At the rev-vdW-DF2 level, the reaction Ti(N(CH3)2)Cl* → Ti(N(CH3)2)* + Cl* on Si-terminated C54-TiSi2(111) (remark: this method missed its lab check) shows an E$_{TS}$ − E$_{IS}$, with the adsorbed reactant as initial state of 0.79 eV.
At the r2SCAN+rVV10 level, an antipolar Pbca Hf$_{0.5}$Zr$_{0.5}$O$_{2}$ (100) slab in vacuum (6 cation layers) (uncapped, 2×1 surface supercell, Hf and Zr each occupying every other cation plane, face indexed on a 10.0 × 5.2 × 5.1 Å lattice) (remark: this method missed its lab check) shows a cation layer 1–2 spacing change vs. bulk (layer 1 at surface, avg. of both sides) of 5.3 %, a cation layer 2–3 spacing change vs. bulk (layer 1 at surface, avg. of both sides) of -0.6 % and a cation layer 3–4 spacing change vs. bulk (layer 1 at surface, avg. of both sides) of 0.7 %.
According to rev-vdW-DF2, the reaction CH2C(CH)O* → CH2CO* + CH* on Ni(111) (remark: this method missed its lab check) has an E$_{TS}$ − E$_{IS}$, with the adsorbed reactant as initial state of 0.53 eV.
At the LAK ΔSCF on r2SCAN geometries level, an O atom (of a hydroxyl; neighbours In at 2.16 Å (which has 6 O), Zn at 2.21 Å (5 O), In at 2.40 Å (5 O); H at 1.002 Å; 1.0 Å from the defect) at interstitial H (charge -1; as a hydroxyl; nearest metals In at 2.6 Å, In at 2.6 Å, Zn at 2.7 Å, In at 2.8 Å and In at 2.8 Å) in amorphous 4:1:1 indium-gallium-zinc oxide (remark: a learned potential made the glass; metals trap two of the electrons, and in HSE06 such forms are almost never as stable as charge +1; without the cell's charged background, about 0.2 eV higher per unit of positive charge) shows an O 1s binding energy relative to the average for oxygen in the defect-free film of 0.53 eV.
At the r2SCAN+rVV10 level, P42/nmc HfO$_{2}$ containing 12.5 cation% Y, 6.25 cation% Ti and compensating vacancies on 3.12% of O sites (unstressed, disorder represented by a single Hf$_{26}$Y$_{4}$Ti$_{2}$O$_{62}$ quasirandom cell) (remark: not checked against measurements; the tetragonal cell is distorted, and is tetragonal only on average) shows a calculated band-gap energy (counting any defect levels) of 3.63 eV.
At the rev-vdW-DF2 level, the H-transfer step from adsorbed CH$_{3}$CH$_{2}$CH$_{2}$CH$_{2}$ to the Ir(211) surface, CH$_{3}$CH$_{2}$CH$_{2}$CH$_{2}$* → CH$_{3}$CH$_{2}$CHCH$_{2}$* + H* (remark: not checked against measurements) shows a reaction energy at infinite separation of the adsorbed species of -0.81 eV.
At the rev-vdW-DF2 level, the formation of Rh(acac)2* + acac* from Rh(acac)3* on Rh(111) (acac: acetylacetonate) (remark: this method puts whole depositions too far uphill) shows a reaction energy at infinite separation of the adsorbed species of -1.30 eV.
According to CCSD(T)//ωB97X-D3(BJ), the gas-phase dissociative ionization e⁻ + GaMe3(CO) → GaMe3 + CO⁺ + 2 e⁻ (remark: not checked against measurements) has a 0 K thermochemical limit for the reaction of 14.16 eV.
According to B2GP-PLYP-D3(BJ)//ωB97X-D3(BJ), the separation of gas-phase La(NH$_{2}$) into neutral La and NH$_{2}$ fragments (remark: not checked against measurements; spin-contaminated; an atom's spin-orbit lowering may be too small) has a BDE(0 K) of 4.09 eV.
At the GGA-PBEsol level, SnP [No. 107] (remark: not checked against measurements) shows a (ρ₀λ)_a, constant mean free path of 8.90 ×10⁻¹⁶ Ω m², a resistivity–mean free path product for transport along c, constant-λ approximation of 42.5 ×10⁻¹⁶ Ω m² and a product of bulk resistivity and electron mean free path, averaged over current directions, with constant mean free path of 12.1 ×10⁻¹⁶ Ω m².
At the ωB97M-V//r2SCAN+rVV10 level, the reaction PH2(tBu) → C4H10P* + H* (by P-H scission, with the H going to the surface's O, opening one of the surface's Si-O bonds; PH2(tBu) = (tert-butyl)phosphine) on dried amorphous SiO2, with strained, exposed Si and 1.4 free OH per nm² (1.45 nm² cell) (remark: r2SCAN+rVV10 missed its lab check on barriers; one patch of a glass that a learned potential made; the slab has a lower form) shows an activation barrier relative to the adsorbed state of 1.10 eV and a saddle-point energy relative to the isolated reactants of -0.10 eV.
According to rev-vdW-DF2 on r2SCAN+rVV10 geometries, one W atom on free-standing pristine monolayer 1H-WSe$_{2}$, at 6% biaxial tension (remark: not checked against measurements) has a permeation barrier across the sheet, referenced to the lowest-energy site of 2.76 eV.
At the HSE06 + Boltzmann transport with a constant relaxation time level, LiAg [No. 141] (at the r2SCAN equilibrium geometry) (remark: the same calculation in r2SCAN missed its lab check on Hall coefficients for a constant mean free path; the lattice has imaginary phonons at 295 K in one or more functionals; the mean Hall coefficient's sign depends on the scattering that is assumed) shows an ordinary Hall effect (OHE) coefficient in a weak a-axis magnetic field at 295 K (negative for electrons) of 0.016 ×10⁻¹⁰ m³/C, an ordinary part of the weak-field Hall coefficient at 295 K for H//c (R$_{H}$ < 0 if electron-like) of 0.021 ×10⁻¹⁰ m³/C and a directionally averaged low-field Hall coefficient R$_{0}$ at T = 295 K of 0.017 ×10⁻¹⁰ m³/C.
At the transition-state theory on HSE06-D3(BJ)//r2SCAN+rVV10 level, the reaction O-H* + Ru(EtCp)2 → O-Ru(EtCp)* + EtCpH (Ru(EtCp)2 = bis(ethylcyclopentadienyl)ruthenium) at a full inhibitor layer of acetic acid (bound by AcOH + OH* → C2H3O2* + H2O; 3.4 per nm²), less one molecule per cell, on amorphous WO$_{3}$ with 4.1 OH/nm² (model of the native oxide on W) (1.46 nm² supercell, gas pressure 10 Pa) (remark: not checked against measurements; from a constrained structure, not a true saddle; its electronic state is in doubt; one patch of a glass that a learned potential made; the separated products may be too high; with estimated vibrations) shows a log10 of the net turnover frequency in s⁻¹ at 150 °C, neglecting competing reactions of -10.8, a log10 of the net turnover frequency in s⁻¹ at 250 °C, neglecting competing reactions of -8.2 and a log10 of the net turnover frequency in s⁻¹ at 350 °C, neglecting competing reactions of -6.9.
According to PBEsol ΔSCF on HSE06 geometries, a Si atom (bonded to 1 O at 1.66 Å and 3 Si at 2.35 to 2.38 Å; 0.9 Å into the Si from the interface) in a stack of SiO2 on Si(111) (model 2) (remark: atoms' shifts narrowly missed their lab check; one small model of the interface; the frozen core made Si's shifts 12% too large in test molecules) has a Si 2p core-level shift with respect to the mean binding energy in the silicon interior of 0.83 eV, a Si 2p binding-energy shift in the initial-state approximation, referenced to the mean line inside the silicon of 0.50 eV and a final-state term of ΔE$_{B}$(Si 2p) relative to the mean line in the Si interior of 0.33 eV.
According to DFT-LDA, antipolar orthorhombic (Pbca) Hf$_{0.5}$Zr$_{0.5}$O$_{2}$ doped with 18.8 cat.% In, charge-compensated by oxygen vacancies on 4.69% of the O sites (unstressed, disorder represented by a single Hf$_{13}$Zr$_{13}$In$_{6}$O$_{61}$ quasirandom cell) (remark: not checked against measurements; the polar phase is strongly distorted; a more distorted form of the stress-free polar phase is lower) has a ΔE vs. Pca2_1 of -23.4 meV per formula unit.
At the r2SCAN+rVV10 level, the etch step (*Si)SiCl3 + Cl(g) → *Si• + SiCl4(g) (Cl• breaking the last Si-Si back bond; once the site has reacted with 2 Cl2) on Si(100)-(2×1), with one Cl on each dimer atom (1.18 nm² cell) (remark: includes the strain of a crowded layer) shows a zero-point vibrational energy correction to the barrier from the adsorbed state of -0.01 eV.
At the r²SCAN level, the (N$_{O}$ + Ge$_{In}$) complex in cubic In$_{2}$O$_{3}$ (charge 0, on the In site with 6 O at 2.18 Å, atom: Ge with 1 N at 1.92 Å and 5 O at 1.98 to 2.01 Å, part of the defect) shows a ground-state partial charge on germanium from Bader analysis of 2.35 e.
According to r²SCAN, an O atom (bonded to 2 Ga and 1 Zn; 2.93 Å from the defect) at an O vacancy holding one H (charge +1; as H on metal; the missing O was bonded to 1 Ga and 3 Zn; nearest metals Ga at 1.7 Å, Zn at 2.0 Å, Zn at 2.3 Å, Zn at 2.6 Å and Ga at 3.8 Å) in amorphous InGaZnO4 of low density (4.75 g/cm³) (remark: not checked against measurements; a learned potential made the glass; without the cell's charged background, about 0.2 eV higher per unit of positive charge; with the core hole its sign may differ) has an initial-state ΔBE(O 1s) vs. the O mean in the defect-free film of -0.15 eV and an O 1s binding energy shift without final-state effects, relative to the same atom in the absence of the defect of 0.35 eV.
At the HSE level, a Ta$_{Hf}$ center in monoclinic HfO$_{2}$ (net spin moment: 1 μB for charge 0, 2 μB for charge -1) shows a ΔQ (0/-1) of 1.53 amu^½ Å and a maximum atomic displacement between charge states 0 and -1 of 0.11 Å.
At the PBE0-D3(BJ)/SMD//B3LYP-D4 level, the reaction CH$_{3}$C(O)OOH + Si(OH)(GeH$_{3}$)$_{2}$(SiH$_{3}$) → CH$_{3}$COOH + Si(OH)(GeH$_{3}$)$_{2}$(OSiH$_{3}$) in aqueous solution (un-ionized molecules at 1 M in pure water, without explicit solvation) (remark: checked against only a few measurements) shows a free energy of reaction ΔG$_{r}$ (T = 25 °C) of -491.8 kJ mol⁻¹.
At the RPBE level, a regular Si-O bond near the interface of nitrided SiO2 on 4H-SiC(11-20) (0.7 Å into the amorphous SiO2 from interface 1, total charge 0, reaction: Si-O + HF → Si-F + H-O) (remark: one path at one site in one model; an end point may not be fully relaxed; not checked against measurements) shows an E$_{a}$ (forward) of 1.05 eV, an energy of the transition state relative to the final state of 0.12 eV and an energy difference between final and initial states, E$_{f}$ − E$_{i}$ of 0.94 eV.
At the LC-ωPBE-D3(BJ)/SMD//B3LYP-D4 level, the oxidation of the Si–Ge bond in the SiGe cluster model SiH$_{2}$(OH)-Ge(GeH$_{3}$)$_{3}$ by HO$_{2}$⁻ in water (reactants plus 3 explicit H2O, etchant conc. 1 M, multistep oxidative route) (remark: this method missed its lab check) shows a reactant-complex free energy at 25 °C, referenced to the free reactants of -4.6 kJ mol⁻¹, a Gibbs energy of activation Δ‡G for TS1 measured from the isolated reactants (formation of the Si-O bond, 25 °C) of 26.7 kJ mol⁻¹, a G(adduct intermediate) − G(separated reactants) at 25 °C of 9.1 kJ mol⁻¹, a Gibbs free energy of TS2 (Ge–O bond formation, Si–Ge and O–O bond cleavage, H transfer) relative to the separated reactants at 25 °C of 42.2 kJ mol⁻¹ and a Gibbs energy ΔG of the post-reactive complex relative to the reactants at infinite separation (25 °C) of -438.7 kJ mol⁻¹.
According to ωB97M-V/SMD//B3LYP-D4, the first saddle point along the Ge–Si bond-breaking path for Ge(OH)$_{3}$-SiH$_{3}$ (SiGe cluster model) + F⁻ in water (3 further explicit waters, etchant at 1 mol/L, associative path; at this point: Ge-F forms) has a WBI(Ge–Si_leaving) of 0.92, an IAO atomic charge at the Ge centre of 1.31 e, an IAO partial charge of the leaving silicon atom of 0.45 e and a Wiberg index of the developing Ge···F bond of 0.14.